| Formula | Case | Functional | Remark | Result |
|---|---|---|---|---|
| Si-CH3-terminated α-cristobalite SiO2(101) at 4.9 groups nm⁻² | etch step (*O)3Si(CH3) + HCl(g) → (*O)2SiCl(CH3) + *OH (HCl breaking the Si-O back bond), 1.63 nm² cell | HSE06-D3(BJ)//r2SCAN+rVV10 with a CCSD(T) cluster correction | not checked against measurements | binding energy of the reactant to the surface (negative if bound) -0.33 eV; relative energy of the product (separated reactants = 0) 0.77 eV |
| β-phase Si3N4 (0001) surface functionalized with OH at 6.0 groups/nm² and NH at 6.0 groups/nm² | etch step (*N)2(*NH)SiF + HF(g) → (*N)2SiF2···*NH2 (HF adding across the Si-N back bond (to *NH), with a neighbouring group of the surface as the proton's relay), 1.50 nm² cell | HSE06-D3(BJ)//r2SCAN+rVV10 with a ωB97M-V cluster correction | not checked against measurements; the surface is metastable, as it has a lower form | binding energy of the reactant to the surface (negative if bound) -0.56 eV |
| Ge(111) terminated with one F per outermost Ge atom | etch step (*Ge)2GeF2 + Cl2(g) → (*Ge)GeClF2 + *GeCl (Cl2 breaking the Ge-Ge back bond; once the site has reacted with 1 F2), 1.25 nm² cell | rev-vdW-DF2//r2SCAN+rVV10 | not checked against measurements; an adsorbed atom starts beneath the surface | initial-state adsorption energy E_ads (negative values indicate binding) -0.20 eV; ΔE (separated reactants → product, best site) -1.62 eV |
| otherwise H-covered Si(001)-2×1 with rebonded SB steps | reaction SiH3CH3(g) → SiH3* + CH3* (dissociative adsorption) at the two atoms of the upper terrace's last dimer (bare Si and bare Si), 4.73 nm² cell | RPBE//r2SCAN+rVV10 | not checked against measurements; a bare dimer is flat rather than buckled in some state | binding energy before reaction (negative if bound) 0.15 eV; product energy referenced to the separated reactants -1.73 eV |